compound; functional; E_form [eV/atom]
monoclinic Cu2SiS3; r2SCAN; -0.55